Calculated properties

TiPbF6 [No. 225], uniaxial strain ∥ [001]: -1.5% by HSE06 -> calculated bandgap energy 5.32 eV
ZrMg2O4 [No. 12] by PBEsol -> polarization-averaged long-wavelength refractive index 1.875
AuLa5 [No. 123] by rVV10 -> mean density of states in a window of roughly ±0.4 eV centred on E_F 1.467 states/eV per atom
CsOsF6 (caesium hexafluoroosmate(V)) [No. 148], uniaxial strain ∥ [1-100]: +1.5% by vdW-DF-cx -> max. atomic spin moment m_s 2.166 μB
Pb2Ag2ScCa [No. 164] by r²SCAN -> mean density of states in a window of roughly ±0.2 eV centred on E_F 0.460 states/eV per atom
Ra2LaOsO6 [Fm-3m] by r²SCAN (remark: not the ground state) -> lowest optical phonon frequency at Γ (imaginary shown as negative) 57.43 cm⁻¹
Ge7C3 [No. 44] by SG4 -> enthalpy of formation 0.53 eV per atom
pyroxene-type GaBiO3, uniaxial strain ∥ [001]: +1.2% by r²SCAN -> strain energy per atom 0.445 meV per atom, σ (uniaxial, tension positive) 0.848 GPa
PtTeCl2 [No. 11] by SCAN+rVV10 -> calculated direct gap E_g,dir 1.876 eV
ordered AlP0.8As0.2 [No. 119], uniaxial strain ∥ [100]: -3.6% by PBEsol (remark: without LO-TO splitting) -> highest Γ-point phonon frequency 481 cm⁻¹
wurtzite ZnO [P63mc], -0.5% uniaxial strain along [1-100] by rigid-ion Morse (force field) -> strain energy per atom 0.095 meV per atom, σ (uniaxial, tension positive) -0.517 GPa
SnAl2BaO6 [No. 148] by PBEsol -> directionally averaged hole effective mass (harmonic mean) 1.723 m0, G_H 53.91 GPa, Young's modulus (Voigt–Reuss–Hill average) 139.1 GPa, second-order elastic constant C11 261.6 GPa, second-order elastic constant C12 77.94 GPa, second-order elastic constant C13 37.92 GPa
Co4LuYCa2Ge4 [No. 12] by PBEsol -> enthalpy of formation -0.49 eV per atom
Cu2ZnSiS4 (CZSiS) [No. 31], under biaxial strain of +1.5% in the (001) plane, other dimensions fixed by PBEsol -> calculated bandgap energy 1.21 eV [lab value: unstrained Cu2ZnSiS4 (orthorhombic, wurtzite-derived, Pmn21): band gap = 2.94 eV]
CuTi2Ge [No. 123], biaxial ε_∥ = -1%, (001) plane by PBEsol -> mean density of states in a window of roughly ±0.2 eV centred on E_F 0.975 states/eV per atom, average electron speed at the Fermi level 2.759 10⁵ m/s, strain energy per atom 1.226 meV per atom, ⟨σ_∥⟩ (tension positive) -1.334 GPa
Cu2GeSeTe2 [No. 36] by r²SCAN -> cell length a 12.44 Å, b lattice parameter 7.090 Å, c 6.810 Å, ρ_calc 5.903 g cm⁻³, mean nearest-neighbor separation 2.467 Å